Calculated properties

With RPBE//rev-vdW-DF2, we obtain for Cl adatom on Rh(111) precovered with 11.9 Zn atoms per nm² (lateral cell area: 1.01 nm²) (remark: the same calculation in rev-vdW-DF2 missed its lab check on clean surfaces; the surface itself rearranges; the layer rearranges into a higher form than its reference, and a lower one may exist) a ΔE_ads (negative for stable adsorption) of -3.19 eV and a ΔE_ads relative to the clean surface (positive = weaker adsorption) of -0.24 eV.
With rev-vdW-DF2, we obtain for Si3H8 adsorbed on Si-terminated C54-TiSi2(111) (remark: this method missed its lab check; some starts fell apart, so it may be short-lived) a ΔE_ads (negative for stable adsorption) of -0.80 eV and a formation energy referenced to gas-phase SiH₄ and H₂ of -0.64 eV.
With RPBE-D3//r²SCAN+rVV10, we obtain for PCl₃ adsorbed on the hydroxylated (0001) surface of α-Al₂O₃, with 15.3 bridging OH groups per nm² (non-dissociative adsorption, θ = 0.73 nm⁻²) (remark: not checked against measurements; at best metastable, as a reacted form is lower in r2SCAN+rVV10) a binding energy to the surface (negative if bound) of -0.58 eV.
With ωB97M-V//r²SCAN+rVV10, we obtain for NO adsorbed on the hydroxylated anatase TiO₂ (001) surface (4.7 terminal OH nm⁻²) (non-dissociative adsorption, θ = 0.78 nm⁻²) (remark: not checked against measurements; the real surface's reconstruction is left out) a binding energy to the surface (negative if bound) of -0.19 eV.
Calculations on atomic H adsorbed on hydroxylated wurtzite ZnO(0001), with 5.6 bridging OH per nm² (coverage of 0.92 × 10¹⁴ cm⁻²) with r²SCAN+rVV10 (remark: not checked against measurements; a self-trapped state could be lower; the gap nearly closes, so it's sensitive to the cell and method; the slab has an unscreened polarization field; a bond of the surface opens) yield a binding energy to the surface (negative if bound) of -2.56 eV and an adsorption energy referenced to half a gas-phase H₂ molecule of -0.22 eV.
Calculations on adsorbed HCl on Co/Si-terminated CoSi₂(110) with r²SCAN+rVV10//rev-vdW-DF2 (remark: the same calculation in rev-vdW-DF2 missed its lab check) yield a ΔE_ads (negative for stable adsorption) of -0.34 eV.
Calculations on Hf(NMe2)4 adsorbed on hydroxylated monoclinic HfO2(001), with 7.6 bridging OH per nm² (non-dissociative adsorption, θ = 0.95 nm⁻²) with RPA+rSE@PBEsol//r²SCAN+rVV10 (remark: not checked against measurements; at best metastable, as a reacted form is lower in r2SCAN+rVV10) yield a binding energy to the surface (negative if bound) of -2.72 eV.
Calculations on cyclo[CH₂CH₂CH₂CH₂CH₂CH₂] in the adsorbed state on the silicon-terminated (101̄1) facet of the hexagonal polymorph of MoSi₂ with rev-vdW-DF2 (remark: this method missed its lab check) yield a ΔE_ads (negative for stable adsorption) of -0.48 eV and a formation energy referenced to gas-phase CH₄ and H₂ of 3.34 eV.